When anatase-structured TiO2 (coherently strained (001) film, biaxial ε∥ = +0.5%, I41/amd symmetry) is calculated with r2SCAN+rVV10 (remark: not checked against measurements), the strain energy with respect to the stress-free structure is 1.7 meV per formula unit and the mean biaxial stress (negative if compressive) is 1.6 GPa.